Calculated properties

With r2SCAN on HSE06 geometries, we obtain for W on Zr's site in monoclinic ZrO2 (P21/c) (charge +1, spin 1/2, about C1 symmetry, nucleus: O with 1 W at 2.02 Å and 2 Zr at 2.10 Å, 2.02 Å from the atom with the most spin) (remark: in a test radical the isotropic part was over 25% off the all-electron value) an isotropic ¹⁷O HFCC of -1.21 MHz and an axial component of the ¹⁷O hyperfine tensor, (A∥ − A_iso)/2 of -3.07 MHz.

Calculations on a Si vacancy with added H near the interface of HfO2/SiO2 on Si(001) (3.0 Å into the Si from interface 1, the upper (001) face of Si against SiO2) with HSE06 hybrid DFT (remark: one site in one model; a nearby site is lower; a lower state of another sort isn't counted; not checked against measurements) yield an energy gain on capture of a free H atom (positive if bound) without change of the charge state +1 of 3.34 eV, an energy gain on capture of a free H atom (positive if bound) without change of the charge state 0 of 3.27 eV, an energy gain on capture of a free H atom (positive if bound) without change of the charge state -1 of 3.13 eV, a dissociation energy to release a free H atom with the Fermi level at the VBM of Si (positive if bound) of 3.34 eV and a H detachment energy to a free atom (electron chemical potential at Si midgap, positive if bound) of 3.27 eV.

Calculations on an O atom (neighbours Ga at 1.85 Å (which has 4 O), Zn at 2.07 Å (5 O), In at 2.09 Å (5 O); 2.43 Å from the defect) at an O vacancy (charge +2; the missing O was bonded to 1 In and 2 Ga; nearest metals Ga at 2.4 Å, In at 2.5 Å, Ga at 2.5 Å, Zn at 2.9 Å and Zn at 3.3 Å) in a-InGaZnO (In:Ga:Zn = 1:3:2) with r2SCAN meta-GGA (remark: such values missed their lab check; a learned potential made the glass) yield a ¹⁷O quadrupole coupling constant (C_Q) of 4.31 MHz and a η (EFG) of 0.67.

Calculations on the Al–F complex (Al(La)–F(O)) in A-lanthanum oxide (charge 0, spin 1/2, on the O site with 6 La at a mean 2.73 Å, about C1 symmetry, nucleus: La with 7 O at 2.41 to 2.97 Å, 3.76 Å from the atom with the most spin) with HSE06 hybrid DFT (remark: the cell is far too small for this state) yield a N↑ − N↓ in the atom's Voronoi cell of 0.112 electrons, an integrated s spin density inside the atomic PAW sphere of 0.001 electrons, a local p-channel spin population (PAW-sphere projection) of 0.005 electrons, an integrated d spin density inside the atomic PAW sphere of 0.042 electrons and a f-orbital spin population in the atom's PAW sphere of 0.010 electrons.

Calculations on P replacing Si at the Ti-terminated TiN(111)/C54 TiSi2(001) coincidence interface (one solute atom per 1.38 nm², matched at 7:19 surface cells, rotated by 4.2°, TiN strained by -3.1% and -3.6%, with a the shortest axis and c the longest) with r2SCAN meta-GGA (remark: not checked against measurements; an idealized interface, with no sites tried inside the TiN; may not be fully relaxed; the host has moments that may be an artifact; the interface was relaxed in a higher electronic state; the conductor would break within itself first) yield a free-surface segregation energy E_seg^FS (solute on the TiN fracture surface, referenced to a substitutional site in bulk TiSi2, negative if bound) of -1.13 eV.

Calculations on the band of the antisymmetric C-H stretch of CH3 bonded to three Ru (2 modes per cell) at the reacting site after the step OMe* → O* + CH3* (earlier: OMe is adsorbed alone) on bare Ru(0001) (1.0 nm² cell) with rev-vdW-DF2 (remark: the product may have lower forms) yield a mean bond length ⟨r⟩ of the stretching bonds of 1.125 Å.

Calculations on Ga2Se2Te monolayer, α-In2Se3 structure, selenium-gallium-selenium-gallium-tellurium from the bottom (relaxed from a polar start, fourfold metal below and sixfold above) with GGA-PBEsol (remark: not checked against measurements; rough, as the gap is nearly or fully closed) yield a vacuum-aligned VBM (upper-side vacuum) of -4.953 eV and a conduction band edge with respect to the vacuum level above the slab of -4.953 eV.

With r2SCAN+rVV10, we obtain for the band of the Si-C stretch of CH3 bonded to Si (mixed with the skeletal bend at Si bonded to C, two N and O; one mode per cell) at the reacting site after the step O-H* + SiMe2(NMe2)2 → O-SiMe(NMe2)2* + CH4 on low-cristobalite SiO2(101) (single-silanol coverage: 4.9 nm⁻²) (1.6 nm² cell) (remark: not checked against measurements; the product may have lower forms) an IR intensity per cell with the field normal to the surface of 1.7 km/mol.

Calculations on Pd in place of one Ta atom 4.2 Å below the Si-terminated TaSi2(10-12) surface with BEEF-vdW on rescaled rev-vdW-DF2 geometries (remark: the same calculation in rev-vdW-DF2 missed its lab check on pure metals) yield a substitutional formation energy E_form (Pd supplied by solid palladium, Ta removed to solid tantalum) of 1.96 eV.

With GGA-PBEsol, we obtain for the band of the skeletal bend at CH bonded to two C and Hf (mixed with the bend of CH bonded to two C and Hf; skeletal bend at Hf bonded to 10 C, Cl and O; the higher in wavenumber of 2 such; 4 modes per cell) at the reacting site after the step O-H* + HfCp2Cl2 → O-Hf(C5H5)2Cl* + HCl on hydroxylated (-111) face of monoclinic-phase HfO2 with singly coordinated OH at 2.3 nm⁻² and bridging OH at 2.3 nm⁻² (1.3 nm² cell) (remark: such values missed their lab check in r2SCAN+rVV10; the product may have lower forms) an ω_harm (intensity-weighted mean) of 827 cm⁻¹.

Calculations on the dissociation of adsorbed MoO2Cl2 into adsorbed MoOCl2 and O on Si-precovered Mo(321) (5.4 Si atoms per nm²) (1.11 nm² cell) with harmonic transition-state theory on RPBE//rev-vdW-DF2 (remark: may be too fast, as any rise to the separated fragments isn't counted) yield a log10 of the probability of reaction per surface impingement from the gas at 300 °C of 0.0.

With RPBE//rev-vdW-DF2, we obtain for the reaction SiH3N(CH3)2* → N(CH3)2* + SiH3* on Si-terminated PtSi(011) (axes b < a < c) precovered with 3.8 PF3 per nm² (1.58 nm² cell) (remark: the barrier may be far too high, as the path may not begin at the reactant's lowest pose; counts from the reactant's rearranged layer; the top may be too high, as its layer is in a higher form than the reactant's) a coverage-induced shift of the transition-state energy from its clean-surface value, both relative to the gas phase of 1.03 eV.